A neutral tantalum vacancy (Vac_Ta) (next to 6 Ge, 7 Ta and 1 V) in orthorhombic VTa9Ge6 (Amm2) (relative to the pure elements, supercell of 32 atoms) was studied in vdW-DF3-opt2 (remark: doubtful: it includes the strain energy of another functional's geometry), where its ΔE_f equals 0.8 eV. tetragonal PdCo2Ti2 (101) (P4/mbm) (6.6-Å-thick slab) was studied in DFT-PBEsol, where its E_vac − E_F equals 3.9 eV. Within DFT-PBEsol, cubic AlCuNiZr (F-43m) is found to have a lattice parameter along the a axis of 6.109 Å. Within DFT-r2SCAN, the (10-10) surface of K4ZnSb2 (R-3m) (8.6 Å film) is found to have an average nearest-neighbour interatomic distance of 3.019 Å, a distance between the top and bottom atomic planes of the slab of 8.763 Å and a minimum interatomic distance of 2.436 Å. Within DFT-HSE06, rhombohedral AlCu7 (11-20) (R-3m) (5.2-Å-thick slab) is found to have a theoretical band gap of 0.0 eV. Within DFT-PBEsol, a thin film exposing the (100) face of InZnZr2 (film thickness ca. 11 Å, Miller indices {110} referred to the underlying tetragonal lattice) is found to have a near-Fermi-level density of states (DOS, window half-width ≈ 0.2 eV) of 1.021 states/eV per atom. The (001) surface of FrGaS2 (C2/c) (5.4 Å film) was studied in TASK, where its theoretical lowest direct bandgap equals 4.441 eV. Ge substituting for In in a sheet of InSiTe3 (1 in 6) was studied in PET-OMat-S (machine-learned potential), where its substitutional energy equals 0.8 eV. Within r2SCAN+SOC, hexagonal CuZr6Te2 (10-10) (P-62m) (13.1-Å-thick slab) (remark: doubtful: it includes the strain energy of another functional's geometry) is found to have a specific surface energy of 1.4 J/m2. A neutral zirconium vacancy (VZr) in rhombohedral ZrBaP2 (R-3m) (relative to the pure elements, supercell of 28 atoms) was studied in DFT-HSE06 (remark: doubtful: it includes the strain energy of another functional's geometry), where its ΔE_f equals 8.3 eV. Sr4YPt4 (C2/m) was studied in DFT-r2SCAN, where its volumetric mass density equals 8.104 g/cm3, its average nearest-neighbour interatomic distance equals 2.944 Å, its lattice parameter along the a axis equals 11.50 Å, its lattice constant b equals 4.142 Å, its c equals 10.96 Å and its lattice angle β of the conventional cell equals 106.9 °. Within HSE12s, the (010) surface of MgVO3 (Cmcm) (15.2 Å film) is found to have an ionization potential (IP) of 7.6 eV.